Within r2SCAN meta-GGA, an O atom (bonded to 1 In, 1 Ga and 2 Zn; 3.26 Å from the defect) at interstitial H (charge -1; as H on metal; nearest metals Zn at 1.8 Å, In at 1.9 Å, Zn at 2.5 Å, In at 3.4 Å and Zn at 3.5 Å) in a-InGaZnO4 model prepared by cooling at 3 K/ps (remark: not checked against measurements; a learned potential made the glass; usually not the lowest form at this charge; includes a lasting rearrangement of the glass; without the cell's charged background, about 0.2 eV higher per unit of positive charge; with the core hole its sign may differ) is found to have an O 1s BE shift (initial state only) vs. mean O BE of the defect-free film of 0.59 eV and an initial-state O 1s core-level binding energy shift relative to the same atom in the defect-free structure of 0.20 eV.